Computed values

Li3VSe2Te2 (Cmm2) by DFT-r2SCAN => CBM effective mass 1.91 mₑ
NaLiRaSnSe4 (I-4) by r2SCAN+D3(BJ) => CBM effective mass 0.59 mₑ
FrAgHgS2 (I-4m2) by DFT-r2SCAN => CBM effective mass 0.17 mₑ
silver zinc indium sulfide AgZn2InS4 (No. 121) by HISS => CBM effective mass 0.20 mₑ
Mg2Cd2Zn2Te5S (No. 5) by TASK => CBM effective mass 0.20 mₑ
HgZn3S2Se2 (No. 38) by DFT-r2SCAN => CBM effective mass 0.12 mₑ
calcium cadmium oxide Ca2CdO3 (No. 71) by r2SCAN+D3(BJ)-ATM => CBM effective mass 0.42 mₑ
Ba4Po3S (No. 221) by PBEsol+SOC => CBM effective mass 0.31 mₑ